Task: estimate the r²SCAN+D3(BJ)-ATM result for BaZrNb2O8 (P-3m1).
Answer: average electron effective mass 0.98 m₀

Q: What does PET-OMat-S (machine-learned potential) give for the Ca-Mg-Y compound Ca5Mg4Y (P4/mmm)?
A: The formation enthalpy is -0.02 eV/atom.

Q: What does r2SCAN give for the (110) surface of Pt3Ni7 (Pmm2) (6.3 Å film)?
A: The magnetic moment is 0.75 Bohr magnetons per atom.

Task: estimate the HSE12s result for the Ca4N2ClI(11-20) surface (R-3m) (9.2 Å thick layer).
Answer: calculated band gap 1.81 eV

Q: What does r2SCAN give for Y3CuZn2 (P4/mmm)?
A: The average volume per atom is 22.0 Å3/atom.

Task: estimate the r2SCAN result for Te substituting for S (site 1 of 3) in a sheet of Pt2S3Se (5.56% Te) (remark: doubtful).
Answer: electron affinity 4.41 eV

Q: What does PET-OMat-S (machine-learned potential) give for CaF2-type cobalt disilicide?
A: The incompressibility is 178 GPa.
In experiments on CoSi2 (Fm-3m), the bulk modulus is 158 GPa (298 K, 660 A film on Si(100), from fitted C11 and C12, Brillouin scattering).

Q: What does PBEsol give for substitutional hafnium on the indium site (Hf(In)) (site 2 of 3) in ZnIn3AsSe4 (P1) (substituted fraction x = 1/12)?
A: The substitution energy is -0.01 eV.